Computed values

## Na on W's site in amorphous Ru46W28N26, mean over sites
r2SCAN results
remark: not checked against measurements; a learned potential made the glass; only 1 site gave a value; sites were chosen for an easy hop of the host's atom
binding energy to a neighboring W vacancy (positive = attractive): -0.75 eV
migration energy for exchange with a neighbouring W vacancy: 0.19 eV
E$_a$(vacancy hop) − E$_a$(W self-hop), from barrier difference minus vacancy binding: -0.50 eV

## Zr on W's site in amorphous Ta40W35Si25, mean over sites
RPBE on r2SCAN geometries results
remark: not checked against measurements; a learned potential made the glass; only 1 site gave a value; sites were chosen for an easy hop of the host's atom
binding energy to a neighboring W vacancy (positive = attractive): -0.23 eV
migration energy for exchange with a neighbouring W vacancy: 1.65 eV
E$_a$(vacancy hop) − E$_a$(W self-hop), from barrier difference minus vacancy binding: -0.71 eV

## substitutional rhodium on an tungsten site in a-W$_2$N, arithmetic mean over sites
PBEsol on r2SCAN geometries results
remark: not checked against measurements; a learned potential made the glass; sites were chosen for an easy hop of the host's atom
binding energy to a neighboring W vacancy (positive = attractive): 0.01 eV

## substitutional beryllium on an tungsten site in a-W$_{39}$Si$_{23}$N$_{38}$, arithmetic mean over sites
PBEsol on r2SCAN geometries results
remark: not checked against measurements; a learned potential made the glass; some hops differ from the host atom's; only 2 sites gave a value; sites were chosen for an easy hop of the host's atom
binding energy to a neighboring W vacancy (positive = attractive): 0.02 eV
E$_a$(vacancy hop) − E$_a$(W self-hop), from barrier difference minus vacancy binding: -1.13 eV